Simulation summary

Within r2SCAN+rVV10, tetragonal Cu₃AlP₂ (space group I-42d) is found to have an energy of formation of -0.19 eV per atom.